formula  space group  method  reflectance (λ = 450 nm) [%]  reflectance (λ = 550 nm) [%]  reflectance (λ = 633 nm) [%]  reflectance (λ = 650 nm) [%]
Ca2Au9Sn  R-3m, #166  r2SCAN  57  58  68  70
Sr2MgPd4Sn3  P-4m2, #115  r2SCAN  43  56  66  67
Hf6RuTe2  P-62m, #189  r2SCAN  51  52  54  56
gold monoselenide  C2/c, #15  r2SCAN  42  46  52  53
Ca7Sb3N2  Cmmm, #65  r2SCAN  32  25  22  22
LaNiPdAl5  Imm2, #44  r2SCAN  55  58  54  53
Ta7Nb2  P-3m1, #164  r2SCAN  44  38  51  57
ThRuGa2  P2_1/m, #11  r2SCAN  52  53  53  53